DFT results

## hydroxylated m-ZrO2(-111), OH_br density = 4.5 nm⁻² (br = bridging), reaction OH* + aniline → NHPh* + H2O (surface group's replacement), surface supercell of 1.33 nm²
RPBE//r2SCAN+rVV10 results
remark: not checked against measurements
adsorption energy before reaction (negative if bound): -0.14 eV

## clean GaN(0001) 2x2, Ga adatom model, reaction SiH4(g) → SiH3* + H* (dissociative adsorption; SiH3 goes to the Ga adatom and H to the Ga rest atom) at an adatom and the nearest rest atom (bare Ga and bare Ga), surface supercell of 1.05 nm²
rev-vdW-DF2//r2SCAN+rVV10 results
remark: not checked against measurements
adsorption energy before reaction (negative if bound): -0.44 eV
reaction energy at the most stable site found, from separated reactants to product: -1.31 eV

## otherwise H-covered 4H-SiC(0001) with bilayer steps, reaction SiH4(g) → SiH3* + H* (dissociative adsorption) at two neighbouring atoms of a step's edge (bare C and bare C), 2.62 nm² cell
rev-vdW-DF2//r2SCAN+rVV10 results
remark: not checked against measurements
adsorption energy before reaction (negative if bound): -0.22 eV
reaction energy with the separated reactants as the zero of energy, to the product: -3.86 eV

## SiO2(0001) (α-quartz, bare, siloxane termination), reaction H2S → SH* + H* (dissociative adsorption), simulation cell of area 1.44 nm²
HSE06-D3(BJ)//r2SCAN+rVV10 results
remark: not checked against measurements
reactant adsorption energy (negative if bound): -0.23 eV

## Si(001)-(2×1):H surface, apart from the reacting sites, reaction SiCl2(g) → SiCl2* (addition to dangling bonds; the Si atom bridges the two sites) at the two atoms of one dimer (bare Si and bare Si), surface supercell of 2.36 nm²
HSE06-D3(BJ)//r2SCAN+rVV10 results
remark: not checked against measurements; one of the step's bonds has already formed
adsorption energy before reaction (negative if bound): -2.25 eV

## Si0.5Ge0.5(001) 2×1, H-covered, strained to Si, −2.0%, reaction PH3(g) + H* → PH2* + H2(g) (exchange with a surface group; the two bonds swap partners) at a surface Si atom, surface supercell of 2.36 nm²
ωB97M-V//r2SCAN+rVV10 with a CCSD(T) cluster correction results
remark: not checked against measurements; one random arrangement of the alloy
adsorption energy before reaction (negative if bound): -0.29 eV
reaction energy from separated reactants to separated products: -0.24 eV
ΔE_rxn from the separated reactants to the adsorbed products, prior to desorption: -0.29 eV
desorption energy E_des (gaseous product): 0.04 eV

## monolayer MoS2, etch step Cl2(g) → Cl (held as an anion, near the surface but with no covalent bond to it) + Cl (on 1 S) (Cl2 breaking its Cl-Cl bond), cell area 1.40 nm²
rev-vdW-DF2//r2SCAN+rVV10 results
remark: not checked against measurements
adsorption energy before reaction (negative if bound): -0.27 eV
reaction energy with the separated reactants as the zero of energy: 0.76 eV

## amorphous Al2O3 with 7.2 OH per nm², etch step HCl(g) → Cl (held as an anion, near the surface but with no covalent bond to it) + H (on 1 OH) (HCl splitting its H-Cl bond, starting over Al and O), 1.11 nm² cell
r2SCAN+rVV10 results
remark: not checked against measurements; one patch of a glass that a learned potential made; the surface is metastable, as it has a lower form
adsorption energy before reaction (negative if bound): -0.53 eV
reaction energy with the separated reactants as the zero of energy: -1.33 eV

## monoclinic HfO2(-111) ALD starting surface with 2.3 terminal hydroxyls and 2.3 bridging hydroxyls (OH) per nm², reaction O-Hf(C5H5)(NMe2)2* + H2O → O-Hf(C5H5)(NMe2)(OH)* + HNMe2 (co-reactant's ligand exchange; following O-H* + HfCp(NMe2)3 → O-Hf(C5H5)(NMe2)2* + HNMe2; the grafted Hf is bonded to two O of the surface), surface supercell of 1.31 nm²
r2SCAN+rVV10 results
remark: not checked against measurements
adsorption energy before reaction (negative if bound): -1.35 eV
reaction energy from separated reactants to separated products: -1.10 eV
ΔE_rxn from the separated reactants to the adsorbed products, prior to desorption: -0.12 eV

## NH2/NH-terminated β-Si3N4(0001) (6.0 NH2 nm⁻², 6.0 NH nm⁻²), reaction N-Zr(NMe2)3* + NH3 → N-Zr(NH2)(NMe2)2* + HNMe2 (co-reactant's ligand exchange; following N-H* + Zr(NMe2)4 → N-Zr(NMe2)3* + HNMe2; the grafted Zr is bonded to one NH and one NH2 of the surface), surface supercell of 1.50 nm²
HSE06-D3(BJ)//r2SCAN+rVV10 results
remark: not checked against measurements
adsorption energy before reaction (negative if bound): -0.70 eV
reaction energy from separated reactants to separated products: 0.12 eV
energy change from the separated reactants to the separated products, at the energetically preferred site found: -0.03 eV
ΔE_rxn from the separated reactants to the adsorbed products, prior to desorption: -0.44 eV
desorption energy E_des (gaseous product): 0.56 eV

## clean (110)-oriented GaAs surface, reaction PH3(g) → PH2* + H* (dissociative adsorption; PH2 goes to the Ga atom and H to the As atom) at two bonded surface atoms (bare Ga and bare As), surface supercell of 1.35 nm²
r2SCAN+rVV10 results
remark: not checked against measurements
adsorption energy before reaction (negative if bound): -0.82 eV
reaction energy with the separated reactants as the zero of energy, to the product: -0.56 eV

## clean Si0.75Ge0.25(001)-2×1, strained to the lattice of Si (−1.0%), reaction SiH2Cl2(g) → SiHCl2* + H* (dissociative adsorption) at the two atoms of one dimer (bare Ge and bare Ge), 2.36 nm² cell
RPBE//r2SCAN+rVV10 results
remark: not checked against measurements; one random arrangement of the alloy
adsorption energy before reaction (negative if bound): 0.17 eV
reaction energy with the separated reactants as the zero of energy, to the product: -0.78 eV

## CuCl(110), ligand transfer Cl* + H(Me2amd) → Me2amd* + HCl (Me2amd = N,N'-dimethylacetamidinate), which hands Me2amd to a top Cu atom (originally bonded to 3 Cl), cell area 1.60 nm²
RPBE//r2SCAN+rVV10 results
remark: not checked against measurements; the whole slab distorted, so it may not be the real surface
adsorption energy before reaction (negative if bound): -0.23 eV
ΔE_rxn (separated reactants → adsorbed products, before desorption): 0.96 eV
reaction energy ΔE = E(separated products) − E(separated reactants), lowest-energy surface structure found: 0.87 eV

## hydroxylated bixbyite In2O3(111), OH_br density = 3.4 nm⁻² (br = bridging), reaction O-Sn(NMe2)3* + H2O → O-Sn(NMe2)2(OH)* + HNMe2 (co-reactant's ligand exchange; following O-H* + Sn(NMe2)4 → O-Sn(NMe2)3* + HNMe2; the grafted Sn is bonded to one O of the surface), surface supercell of 1.78 nm²
rev-vdW-DF2//r2SCAN+rVV10 results
remark: not checked against measurements
adsorption energy before reaction (negative if bound): -0.69 eV
reaction energy from separated reactants to separated products: -0.38 eV
ΔE_rxn from the separated reactants to the adsorbed products, prior to desorption: -1.48 eV
desorption energy E_des (gaseous product): 1.11 eV

## hydroxylated anatase TiO2(001) (4.7 terminal OH nm⁻²), reaction O-Ti(NMe2)3* + H2O → O-Ti(NMe2)2(OH)* + HNMe2 (co-reactant's ligand exchange; following O-H* + Ti(NMe2)4 → O-Ti(NMe2)3* + HNMe2; the grafted Ti is bonded to one O of the surface), surface supercell of 1.28 nm²
HSE06-D3(BJ)//r2SCAN+rVV10 results
remark: not checked against measurements
adsorption energy before reaction (negative if bound): -0.68 eV
reaction energy from separated reactants to separated products: -0.40 eV
energy change from the separated reactants to the separated products, at the energetically preferred site found: -0.56 eV
ΔE_rxn from the separated reactants to the adsorbed products, prior to desorption: -0.68 eV
desorption energy E_des (gaseous product): 0.28 eV

## fluorinated β-Ga2O3(010), with 2.9 terminal F and 8.7 bridging F per nm², etch step *GaF3 + HCl(g) → *GaF3-Cl + H (on 1 O) (HCl splitting its H-Cl bond), 1.37 nm² cell
r2SCAN+rVV10 results
remark: not checked against measurements; the surface is metastable, as it has a lower form
reactant adsorption energy (negative if bound): -0.76 eV
energy of the same dissociation (from the separated reactants to its lowest product found, which may be bonded otherwise than in the equation): -1.10 eV

## clean TiN(100), reaction Si2H6 → SiH3* + SiH3* (dissociative adsorption), surface supercell of 1.16 nm²
RPBE//r2SCAN+rVV10 results
remark: not checked against measurements
adsorption energy before reaction (negative if bound): 0.27 eV
reaction energy with the separated reactants as the zero of energy, to the product: 0.42 eV

## clean (10-10)-oriented AlN surface, reaction NH3(g) → NH2* + H* (dissociative adsorption; NH2 goes to the Al atom and H to the N atom) at two bonded surface atoms (bare Al and bare N), surface supercell of 1.23 nm²
ωB97M-V//r2SCAN+rVV10 results
remark: not checked against measurements
adsorption energy before reaction (negative if bound): -1.89 eV
reaction energy with the separated reactants as the zero of energy, to the product: -2.53 eV

## bare silicon (001) wafer surface, 2×1 reconstructed, reaction PH3(g) → PH2* + H* (dissociative adsorption; PH2 goes to the Si atom and H to the As atom) at the two atoms of one dimer (bare Si and bare As), surface supercell of 2.36 nm²
rev-vdW-DF2//r2SCAN+rVV10 results
remark: not checked against measurements; the adsorbed state is at another site
adsorption energy before reaction (negative if bound): -1.15 eV

## clean (110)-oriented AlAs surface, reaction Mg(C5H5)2(g) → MgC5H5* + C5H5* (dissociative adsorption; MgC5H5 goes to the As atom and C5H5 to the Al atom) at two bonded surface atoms (bare Al and bare As), surface supercell of 1.36 nm²
HSE06-D3(BJ)//r2SCAN+rVV10 results
remark: not checked against measurements
adsorption energy before reaction (negative if bound): -1.47 eV
reaction energy at the most stable site found, from separated reactants to product: -1.58 eV

## Ge(100)-(2×1):OH,H with one OH and one H per dimer and the OH groups aligned along one side of the row, reaction O-H* + WF6 → O-WF5* + HF (first ligand exchange), surface supercell of 1.28 nm²
rev-vdW-DF2//r2SCAN+rVV10 results
remark: not checked against measurements
adsorption energy before reaction (negative if bound): -0.70 eV
reaction energy from separated reactants to separated products: -0.60 eV
ΔE_rxn from the separated reactants to the adsorbed products, prior to desorption: -1.20 eV
desorption energy E_des (gaseous product): 0.60 eV

## bare GaN(10-10) slab with one In replacing the nearest like top-layer atom that is not bonded to the active site, reaction Ga(CH3)3(g) → Ga(CH3)2* + CH3* (dissociative adsorption; Ga(CH3)2 goes to the N atom and CH3 to the Ga atom) at two bonded surface atoms (bare Ga and bare N), surface supercell of 1.32 nm²
HSE06-D3(BJ)//r2SCAN+rVV10 results
remark: not checked against measurements
adsorption energy before reaction (negative if bound): -1.85 eV
reaction energy with the separated reactants as the zero of energy, to the product: -2.67 eV

## (110)-oriented tungsten with a clean surface, etch step HBr(g) → Br (on 3 W) + H (on 3 W) (HBr breaking its H-Br bond), cell area 1.13 nm²
r2SCAN+rVV10 results
remark: not checked against measurements
adsorption energy before reaction (negative if bound): -0.52 eV
reaction energy with the separated reactants as the zero of energy: -3.29 eV